formula  system  theory  remark  AIM charge of the reacting Al atom in the transition structure [e]  AIM charge of the reacting N atom in the transition structure [e]
α-cristobalite SiO2(101) with 4.9 single silanols per nm²  reaction O-AlMe(OiPr)* + NH3 → O-AlMe(NH2)* + iPrOH (co-reactant's ligand exchange; following O-H* + AlMe2(OiPr) → O-AlMe(OiPr)* + CH4; the grafted Al is bonded to one O and one OH of the surface), 1.63 nm² cell  r²SCAN+rVV10  charges from the smooth valence density  2.41  -1.55